Calculated properties

monoclinic Mg$_3$ZnO$_4$ (#12) | PET-OMAD-S+D3(BJ) (machine-learned potential) | volume 9.2 Å³/atom
monoclinic In$_4$Ga$_2$P$_5$As (#6), (100) biaxial strain, ε = -1% | GGA-PBE | volume 24.7 Å³/atom
orthorhombic Sn$_3$SiO$_8$ (#65) | SevenNet-l3i5 (machine-learned potential) | volume 11.4 Å³/atom
hexagonal Pd$_4$GeSi (#174), (0001) biaxial strain, ε = -2.25% | r²SCAN | volume 14.4 Å³/atom
monoclinic Mg$_6$O$_5$S (#10) | MACE-MPA-0 (machine-learned potential) | volume 10.9 Å³/atom
trigonal SnSi$_3$C$_4$ (#156) | GFN1-xTB (tight binding) | volume 11.7 Å³/atom
In4PAs3 (Pmm2) | GGA-PBEsol | volume 27.5 Å³/atom
tetragonal ScAu$_2$ (#139) | GGA-PBE | volume 18.7 Å³/atom
orthorhombic TiTaW$_2$Co$_{12}$ (#38), (001) biaxial strain, ε = +0.75% | PET-OMat-S (machine-learned potential) | volume 11.8 Å³/atom
tetragonal SrPbTi$_2$O$_6$ (#123), (001) biaxial strain, ε = -3% | r2SCAN+rVV10 | volume 11.5 Å³/atom
tetragonal K$_2$La$_2$Zr$_3$O$_{10}$ (#139) | GGA-PBE | volume 15.5 Å³/atom
PrFe4Co2P6 (Cmcm) | GGA-PBE | volume 12.8 Å³/atom
monoclinic LiCr$_3$O$_6$ (#3) | PBE+U | volume 11.2 Å³/atom
MgZnO2 (R3m) | MACE-MPA-0+D3(BJ) (machine-learned potential) | volume 12.0 Å³/atom
monoclinic Ta$_2$Nb$_3$P$_5$ (#12) | PET-OMat-S (machine-learned potential) | volume 16.5 Å³/atom
rhombohedral Bi$_2$RuFeO$_6$ (#146) | CHGNet 0.3.0 (machine-learned potential) | volume 13.1 Å³/atom